Calculations on the point defect V_P× (site 5 of 7) in ordered Ga₀.₇₅Al₀.₂₅P₀.₈₇₅Sb₀.₁₂₅ [P1, no. 1] (32-site supercell, all Δμ = 0 relative to the elemental phases) with LDA (remark: doubtful: it includes the strain energy of another functional's geometry) yield a formation energy of 3.43 eV.
Calculations on Ni substituting for Pd in PdAu2Zn5 [C2/m] (1 in 4) with HSE06 yield a density of states within about 0.4 eV of the Fermi level of 0.202 states/eV per atom.
Calculations on the (11-20) surface of Mn2SnF6 [P-31m] (8.3 Å film) with r2SCAN+rVV10 yield a largest spin moment on one atom of 4.391 μB.
With HSE06, we obtain for the (101) surface of W3Cr2 [P4/mmm] (11.9 Å film) a density of states within about 0.2 eV of the Fermi level of 0.423 states/eV per atom, a spin polarisation near the Fermi level of 0.84 % and a largest spin moment on one atom of 3.534 μB.
Calculations on the (010) surface of Sc3SiTe2 [C2/m] (12.0 Å film) with r²SCAN yield a surface energy of 1.42 J/m².
Calculations on the (101̄0) surface of Mg₃RhAl₃Si₂ [P6̄2m, no. 189] (slab thickness = 11.6 Å) with HSE06 yield a calculated band gap of 0.00 eV.
With PBEsol, we obtain for RuCo₂Cu₄Au₂ [Immm, no. 71] a volume of 12.8 Å³ per atom.
Calculations on the point defect Ag_Pb in pyrite-type lead dioxide (1 of 8 replaced) with r²SCAN yield a calculated gap between filled and empty levels of 0.000 eV.
With r²SCAN, we obtain for ordered Hf₂In₀.₂₅Ga₀.₂₅Al₀.₅N [Imm2, no. 44] a volume of 15.8 Å³ per atom.
Calculations on the point defect Ga_Hg in ordered Mg₀.₅Hg₀.₂₅Zn₀.₂₅Te [P4̄m2, no. 115] (1 of 4 replaced) with PBEsol yield a calculated widest gap near the Fermi level of 0.853 eV and a calculated gap between filled and empty levels of 0.000 eV.
With r²SCAN, we obtain for the point defect B_C in magnesium cyanamide (MgCN₂) [P6₃/mmc, no. 194] (5.56% B substitution) a lattice constant a of 3.259 Å, a lattice constant c of 9.455 Å, a mean distance from the doped site to its 2 nearest neighbours of 1.324 Å and a change in volume per atom of 0.154 %.
With LDA+U, we obtain for the (100) surface of UCuPO [P4/nmm, no. 129] (slab thickness = 3.7 Å) a magnetic moment of 0.50 μB per atom.